Simulation summary

[r2SCAN+rVV10] wurtzite GaN co-doped with Zn (8.33% of cation sites) and Zr (8.33% of cation sites), stress-free, one quasi-random Ga40Zn4Zr4N48 cell, uniform polarization reversal through the layered hexagonal structure: volume per cation site at the transition state = 22.87 Å3, c/a ratio at the transition state = 1.412, theoretical energy band gap (at the transition state) = 1.71 eV
[one-shot HSE06 on r2SCAN+rVV10 orbitals and geometries] a free-standing (110) film of 4 cation layers cut from rutile (P42/mnm) GeO2, at -2% biaxial strain, bare (remark: not checked against measurements; the k-mesh can miss a band edge): IP (average of both sides) = 9.28 eV, electron affinity E_vac − EC (avg. of both sides) = 5.47 eV, theoretical energy band gap (counting any surface states) = 3.81 eV
[r2SCAN meta-GGA] P42/mnm phase of SnO2 in which antimony substitutes for 3.12% of the tin atoms (8.6×10²⁰ dopants per cm³), periodic array of neutral dopants, at the undoped r2SCAN lattice (remark: not checked against measurements): ⟨Δa/a⟩ expected on full cell relaxation = 0.140 %, lattice strain parallel to c on releasing the cell constraint = 0.185 %, eigenstrain perpendicular to the c axis = 0.117 %, dopant lattice expansion coefficient β = (Δa/a)/N = 1.62 Å3, theoretical strain-only band gap change ΔEg on doping = -0.050 eV
[PBE0-D3(BJ)//ωB97X-D3(BJ)] gaseous BuPO3H2, name: butylphosphonic acid (remark: not checked against measurements; more diffuse functions might bind the anion more; the ion is at best metastable): EA_ad = -0.15 eV, anion vertical detachment energy = 0.24 eV
[transition-state theory on rev-vdW-DF2//r2SCAN+rVV10] a-SiO2 slab with 4.1 surface OH per nm², reaction O-H* + HfCl4 → O-HfCl3* + HCl at a full inhibitor layer of pivalic acid (bound by tBuCOOH + OH* → C5H9O2* + H2O; 2.8 per nm²), 1.45 nm² cell, gas at 10 Pa (remark: not checked against measurements; one patch of a glass that a learned potential made; the slab has a lower form; with estimated vibrations): Arrhenius activation energy referenced to the adsorbed state at 250 °C = 0.55 eV, base-10 logarithm of the unimolecular rate constant from the adsorbed state in s⁻¹ at 250 °C = 7.8, common logarithm of the rate coefficient for the reverse process (per second) at 250 °C = 11.7, log10 of the reaction probability per surface collision at 250 °C = -2.4
[optB86b-vdW] a parallel bilayer of CdI2-type ZnCl2 on H-MoTe2 midway between AbA BcA and AbA CaB stacking, sites lettered from the bottom, anions in capitals, strained to a common lattice (remark: not checked against measurements; sensitive to the choice of valence shells): stacking energy referenced to AbA BcA = 15.19 meV per unit cell, d_int (distance between the layers' facing atomic planes) = 3.479 Å
[PBEsol on HSE06 geometries] Si, nearest-neighbor Ga_{Si}–Sn_{Si} pair, charge 0, spin 1/2, about C3v symmetry, nucleus: Si with 3 Si at 2.34 to 2.35 Å and 1 Sn at 2.53 Å, 2.53 Å from the atom with the most spin, mean of 3 alike (remark: probably depends on the cell's size): N↑ − N↓ in the atom's Voronoi cell = 0.021 electrons
[r2SCAN on r2SCAN+rVV10 geometries] polar o-phase (Pca21) ZrO2 (011) film with 8 layers of metal ions and vacuum on both sides, polar axis c, at -1.5% biaxial strain, with 1 × (OH⁻ added on the positive face and H⁺ added on the negative face) per 37 Å² cell (remark: not checked against measurements; rough, as the bare film leaves this phase): H2O adsorption energy per pair of charges placed on the faces, relative to the clean slab (negative if exothermic) = -0.686 eV
[RPBE//rev-vdW-DF2] reaction Ti(N(CH3)2)* → Ti(CH3NCH2)* + H* on Si/Ti-terminated C54-TiSi2(131) (axes a < b < c) (remark: the barrier may be too low, as DFT didn't follow the whole path): activation energy (Ea) relative to the adsorbed reactant state = 0.63 eV
[one-shot HSE06 on r2SCAN+rVV10 orbitals and geometries] a free-standing (110) film of 3 cation layers cut from zinc blende (F-43m) GaN, indexed on a 4.5 × 4.5 × 4.5 Å cell, bare (remark: not checked against measurements): surface formation energy (mean of both faces) = 2.02 J/m^2, energy relative to bulk wurtzite (P63mc) = 1220.3 meV per cation, energy of the crystal that it was cut from relative to the bulk wurtzite (P63mc) phase = 17.9 meV per cation
[PBEsol ΔSCF on r2SCAN+rVV10 geometries] hydroxylated w-ZnO(0001) with a bridging OH coverage of 5.6 nm⁻², In atom (in C2H6In; bonded to 2 C, and to 2 O of the surface) of the adsorbed product of the step O-H* + InMe3 → O-InMe2* + CH4, coverage 0.92 per nm² (remark: its lab check passed, but had no case like this; the slab has an unscreened polarization field; the slab's own field lowers the top's lines by roughly 0.2 eV against the substrate's; its calibration, in a metal, may not carry over; the product may have lower forms): In 3d5/2 binding energy (referenced to the vacuum level of the adsorbate-free surface, calibrated to one measured line) = 447.33 eV
[HSE06 hybrid DFT] wurtzite AlN (space group P63mc), interstitial H, charge -1: smallest eigenvalue of the on-site force-constant matrix of H = 6.7 eV/Å², middle eigenvalue of the on-site force-constant matrix of H = 10.3 eV/Å², on-site IFC of H (stiffest axis) = 10.3 eV/Å²
[HSE06 + Boltzmann transport with a constant mean free path] Ti3AuH3 (space group Pm-3n), r2SCAN structure (remark: the same calculation in r2SCAN missed its lab check): apparent carrier density 1/(e·abs(⟨RH⟩)) at 295 K = 0.512 ×10²² cm⁻³, ratio of Hall mobility to mean free path (in nm) at 295 K = 3.93 cm²/Vs
[r2SCAN meta-GGA] indium zinc oxide (amorphous, 5 In per 1 Zn), O atom (bonded to 4 In; 3.11 Å from the defect) at an O vacancy (charge 0; the missing O was bonded to 3 In and 1 Zn; nearest metals In at 1.8 Å, Zn at 2.4 Å, In at 2.6 Å, In at 2.7 Å and In at 3.0 Å) (remark: such values missed their lab check; a learned potential made the glass; it may ionize in a larger cell): oxygen-17 quadrupolar coupling C_Q = 1.24 MHz, quadrupole asymmetry parameter η = 0.71
[RPBE] CF/W(110), clean surface, coverage 0.88 per nm², intact (remark: the same calculation in r2SCAN+rVV10 missed its lab check): ΔE_ads (negative means binding) = -5.11 eV
[ωB97M-V//r2SCAN+rVV10] amorphous HfO2 with an areal OH density of 6.7 groups/nm², reaction O-H* + SiMe3(NMe2) → O-SiMe3* + HNMe2 (first ligand exchange), 1.19 nm² cell (remark: r2SCAN+rVV10 missed its lab check on barriers; one patch of a glass that a learned potential made; the saddle covers only part of the step): activation barrier from the adsorbed state = 0.94 eV, ETS − E(separated reactants) = -0.20 eV, reverse barrier from the adsorbed products = 1.33 eV, overall energy barrier including desorption (largest rise from any state to a later one) = 0.94 eV
[rev-vdW-DF2//r2SCAN+rVV10] amorphous Al2O3 with 7.2 OH per nm², reaction O-H* + MoCp2H2 → O-MoH2(C5H5)* + CpH (MoCp2H2 = bis(cyclopentadienyl)dihydridomolybdenum) at a full inhibitor layer of acetylacetone (enol) (bound by Hacac + OH* → C5H7O2* + H2O; 3.6 per nm²), less one molecule per cell,, 1.11 nm² cell (remark: not checked against measurements; one patch of a glass that a learned potential made; the separated products may be too high; the slab has a lower form): reaction energy from the separated reactants to the separated products = 1.50 eV
[r2SCAN+rVV10] Fe grown pseudomorphically on Rh(110) (remark: this method missed its lab check on wetting; the slab's magnetism may be an artefact): energy change per atom on transferring metal from its unstrained bulk to monolayer 1 (negative when it wets) = -0.47 eV, ΔE per atom for adding monolayer 2 from unstrained bulk metal = 0.28 eV, ΔE per atom for adding monolayer 3 from unstrained bulk metal = -0.03 eV, formation energy of the first monolayer per unit area, from the bulk metal and the bare substrate = -0.74 J/m^2, mean adatom binding energy in the first ML, gas-phase atom reference (positive = bound) = 5.35 eV, ΔE_bury per atom (first ML beneath one substrate layer) = 0.13 eV
[r2SCAN meta-GGA] NbAl3 (space group I4/mmm), H_{i}, most stable site, H next to 1 Nb and 4 Al, H taken from H2 gas (remark: not checked against measurements): solution energy E_sol excluding zero-point energy = 0.49 eV, ZPE-corrected solution energy = 0.53 eV
[ωB97M-V//ωB97X-D3(BJ)] reactant-complex minimum on the gas-phase potential energy surface for the protolysis MoCl4 + (CH3)2NNH2 → Mo(CH3N(CH3)NH)Cl3 + HCl, triplet (remark: not checked against measurements): relative enthalpy at 298 K (vs. separated reactants) = -117.6 kJ mol⁻¹
[PBEsol (partly with r2SCAN force constants) + T-matrix and Boltzmann transport] rutile SnO2, Fe_{i}, charge +3, 5 unpaired electrons, no free-carrier scattering, 1e20 defects/cm³, averaged over directions (remark: the same calculation in r2SCAN missed its lab check on dopants that give free carriers; the defect's scattering is probably a little low; leaves out scattering by the defect's spin or reorientation; rough, as an atom is too loosely held to be harmonic): thermal conductivity (lattice part, 200 K) = 30.5 W m-1 K-1, thermal conductivity (lattice part, 400 K) = 17.5 W m-1 K-1, thermal conductivity (lattice part, 600 K) = 12.5 W m-1 K-1
[rev-vdW-DF2] CCHCHCCHC adsorbed on Rh(111) precovered with 4.0 N per nm², 1.01 nm² cell (remark: the layer rearranges into a higher form than its reference, and a lower one may exist): shortest C–Rh bond length between adsorbate and surface = 1.94 Å, d_max(C-C) within the adsorbate = 1.47 Å, maximum C–H bond distance in the adsorbate = 1.10 Å
[ωB97X-D3(BJ)] gaseous CHCl3⁻, doublet, in loosely held pieces, anion of: trichloromethane: C Hirshfeld charge = -0.10 e, H Hirshfeld charge = 0.04 e, minimum Hirshfeld atomic charge q(Cl) = -0.80 e, most positive Hirshfeld charge on a single Cl atom = -0.07 e, Hirshfeld spin population on the C atom = 0.66, Hirshfeld spin population on the H atom = 0.04
[r2SCAN-D4//ωB97X-D3(BJ)] gas-phase dissociative ionization e⁻ + AlH2(iPr) → AlH2 + iPr⁺ + 2 e⁻ (remark: not checked against measurements): 0 K thermochemical threshold energy = 10.10 eV
[LDA on PBEsol geometries] Mo (space group Im-3m), randomly placed interstitial O atoms, 6.0 per 100 lattice sites (remark: not fully relaxed): DOS at EF = 0.65 states/(eV atom)
[r2SCAN+rVV10] rock-salt MgO, (001) film at +1% biaxial strain, space group I4/mmm (remark: not checked against measurements): strain energy relative to the unstrained cell = 4.0 meV per formula unit, mean biaxial stress (negative if compressive) = 3.5 GPa
[ωB97X-D3(BJ)] gaseous Si2HCl5, name: pentachlorodisilane: bond distance d(Si–Cl) = 2.038 Å, bond distance d(Si–H) = 1.473 Å, Si-Si internuclear distance = 2.313 Å
[TASK] C_O near the interface of an a-SiO2 layer on a-InGaZnO4 (model #2), 2.0 Å into the amorphous InGaZnO4 from interface 1 (remark: one site in one model; a metastable level in HSE06; the glass itself may hold the carrier; includes a wider rearrangement of the stack; an unsure charge correction; the same calculation in HSE06 missed its lab check): (+4/+3) charge transition level above the VBM of amorphous InGaZnO4 = 1.57 eV
[r2SCAN+rVV10] hexagonal BN, Au_{B}: nearest-neighbour Au–N distance, charge state +1 = 1.97 Å, displacement of Au from the lattice site in charge state +1 = 1.34 Å, nearest-neighbour Au–N distance, charge state 0 = 2.05 Å, displacement of Au from the lattice site in charge state 0 = 1.33 Å, nearest-neighbour Au–N distance, charge state -1 = 2.16 Å, displacement of Au from the lattice site in charge state -1 = 1.32 Å
[r2SCAN+rVV10] AlN, layered hexagonal, buckling suppressed by constraint, cation-site dopants Zn (25%) and W (8.33%), stress-free, one quasi-random Al32Zn12W4N48 cell (remark: not checked against measurements; an electronic state is unsure): a = 3.346 Å, lattice constant c = 4.299 Å
[rev-vdW-DF2//r2SCAN+rVV10] a-TiO2 (OH coverage 4.1 nm⁻²) after Ru(dmbd)(CO)3(g) → Ru(dmbd)(CO)2(ads) + CO(g), H2 adsorbed, 1.46 nm² cell (remark: not checked against measurements; one patch of a glass that a learned potential made): molecular ΔE_ads (negative for binding) = -0.19 eV
[r2SCAN+rVV10] tetragonal (P42/nmc) Hf0.5Zr0.5O2 with Gd on 6.25% of the cation sites and F on 3.12% of the anion sites, stress-free, one quasi-random Hf15Zr15Gd2O62F2 cell (remark: this method missed its lab check): εr^S (static, mean) = 47.6, minimum principal static dielectric constant (clamped, constant strain) = 19.5, intermediate principal value of the clamped static dielectric tensor = 59.8, maximum principal static dielectric constant, strain-clamped = 63.6